LaYSbBi (No. 160), Zr on the La site (Zr_{La}), doped with 14.3% zirconium by r2SCAN → lattice constant a 4.517 Å, lattice constant c 22.07 Å, mean distance from the doped site to its 6 nearest neighbours 3.079 Å, change in volume per atom -2.628 %
YRh2GaSi(100) (No. 129), 4.1 Å thick film by BEEF-vdW (remark: doubtful: it includes the strain energy of another functional's geometry) → surface energy 1.45 J/m2
Ba2CaMgPt4Ga4 (No. 12) by PBEsol → volume 21.9 Å³/atom
Hf2N (P-3m1), (10-10) surface, 13.9 Å film by r2SCAN → density of states within about 0.2 eV of the Fermi level 0.833 states/eV per atom
SrMnF6(11-20) (No. 166), 7.1 Å thick film by PBEsol+U → magnetic moment 0.38 μB/atom
Mg3PdAl3Ge2(10-10) (No. 189), 5.8 Å thick film by MS-PBEl → work function 4.06 eV
ordered ZrPtS3Te0.5Se0.5 (No. 8) by r²SCAN+D3(BJ) → volume 22.2 Å³/atom
PtZn (No. 59) by PET-OMAD-S (machine-learned potential) → bulk modulus 176 GPa